First-principles data

Within HSE06-D3(BJ)//r2SCAN+rVV10, the reaction GeH3SiH3(g) → GeH2SiH3* + H* (dissociative adsorption) at the two atoms of one dimer (bare Si and bare Si) on (2×1) Si(001) at zero adsorbate coverage (simulation cell of area 2.36 nm²) (remark: its k-points omit Γ, so the gap may be too wide) is found to have a calculated gap of the thin slab with its surface states (before the step) of 0.94 eV, a highest occupied level of the slab (before the step, relative to vacuum) of -5.50 eV, a lowest unoccupied level of the slab (before the step, relative to vacuum) of -4.56 eV, a calculated gap of the thin slab with its surface states (at the transition state) of 0.98 eV and a calculated gap of the thin slab with its surface states (with the products adsorbed) of 1.06 eV.
the aqueous conversion of [MoO2(C6H5O)(OH)(H2O)2] (distorted octahedral, singlet, ligand bound by 1 phenolic O) to [MoO2(C6H6O)(OH)2] (trigonal bipyramidal, singlet, ligand bound by 1 phenolic OH) (balanced by liquid water; ligand, in any protonation state: phenolate) was studied in PBE0-D3(BJ)/SMD//B3LYP-D4 with no outer waters (remark: not checked against measurements), where its standard Gibbs energy change at 25 °C equals 2.2 kJ/mol.